Computed values

At the HISS level, an O vacancy with added S near the interface of amorphous Al2O3 on amorphous InGaZnO4 (0.4 Å into the amorphous Al2O3 from interface 2) (remark: one site in one model; a metastable level in HSE06; the defect moves or rebonds away from this site; includes a wider rearrangement of the stack; the same calculation in HSE06 missed its lab check) shows a thermodynamic transition level ε(+3/+2) relative to the valence band maximum of amorphous InGaZnO4 of 1.10 eV.
At the TASK level, an O vacancy near the interface of amorphous SiO2 on amorphous InGaZnO4 (2.2 Å into the amorphous InGaZnO4 from interface 2) (remark: one site in one model; one charge is only metastable; the glass itself may hold the carrier; the defect moves or rebonds away from this site; an unsure charge correction; a lower structure may be missing; the same calculation in HSE06 missed its lab check) shows a thermodynamic transition level ε(+2/+1) relative to the valence band maximum of amorphous InGaZnO4 of 2.73 eV.
According to r2SCAN meta-GGA, O-vacancy defect near the interface of an amorphous HfO2 film on amorphous InGaZnO4 (d = 0.8 Å from interface 1 into a-HfO2, first shell 1 Ga / 2 Hf / 1 Zn) (remark: one site in one model; one charge is only metastable; a nearby site is lower; a lower state of another sort isn't counted; includes a wider rearrangement of the stack; not converged with the cell's size; a lower structure may be missing; the same calculation in HSE06 missed its lab check) has a thermodynamic transition level ε(+2/0) relative to the valence band maximum of amorphous InGaZnO4 of 2.90 eV.